DFT results

- HfSe2/In2Te3 heterobilayer with polar α-In2Se3-type In2Te3, 2×2 on √3×√3 cells, rotated by 30°, the polar layer strained to fit, the polar layer's dipole towards HfSe2, which lies on its fourfold side: optB86b-vdW (remark: not checked against measurements; rough, as the gap is nearly or fully closed) VBM energy difference ΔE_VBM (HfSe2 minus polar layer) -0.482 eV, valence band maximum of HfSe2 relative to the vacuum level below the polar layer -6.028 eV, conduction band offset of HfSe2 relative to the polar layer -0.666 eV, conduction band minimum of HfSe2 relative to the vacuum level below the polar layer -5.549 eV
- bilayer heterojunction with a HfS2 top layer and a polar CuInP2Se6 bottom layer, √3×√3 on 1×1 cells, rotated by 30°, the polar layer strained to fit, the polar layer's dipole towards HfS2, which lies on its side with the Cu: optB86b-vdW (remark: not checked against measurements; rough, as the gap is nearly or fully closed) VBM energy difference ΔE_VBM (HfS2 minus polar layer) -1.083 eV, valence band maximum of HfS2 relative to the vacuum level below the polar layer -6.656 eV, conduction band offset of HfS2 relative to the polar layer -0.911 eV, conduction band minimum of HfS2 relative to the vacuum level below the polar layer -5.467 eV